With ωB97M-V/SMD//B3LYP-D4 with 12 explicit outer waters and a learned potential's vibrations, we obtain for the aqueous conversion of [Hf(C3H2O4)(OH)2(H2O)4] (dodecahedral, singlet, ligand bound by 2 carboxyl O) to [Hf(C3H2O4)(OH)2(H2O)2] (octahedral, singlet, ligand bound by 2 carboxyl O) (balanced by liquid water; ligand, in any protonation state: malonate) (remark: not checked against measurements; unsure by about 10 kJ/mol) a ΔG⦵ at 25 °C of 11.0 kJ mol⁻¹.
With LC-ωPBE-D3(BJ)/SMD//B3LYP-D4 with no outer waters, we obtain for the aqueous conversion of [Co(C2H4O7P2)(H2O)3]⁻ (octahedral, quintet, ligand bound by 1 alcohol O and 2 phosphoryl O, protonated at phosphoryl O) to [Co(C2H4O7P2)(H2O)4]⁻ (octahedral, singlet, ligand bound by 2 phosphoryl O, protonated at alcohol O) (balanced by liquid water; ligand, in any protonation state: 1-hydroxyethane-1,1-diphosphonate) (remark: not checked against measurements; a ligand is largely a radical, so the oxidation state is only formal) a ΔG⦵ at 25 °C of 34.8 kJ mol⁻¹.